r2SCAN shifted to the HSE06 gap predicts that Rb2Hg(HF2)F4 (space group C2/m) has a long-wavelength index of refraction of 1.60, a high-frequency dielectric constant ε∞ of 2.56, a refractive index at 589 nm of 1.66, a long-wavelength Δn of 0.193, a birefringence (λ = 589 nm) of 0.264 and a photon energy at which the direct absorption coefficient reaches 1 μm⁻¹ of 2.40 eV.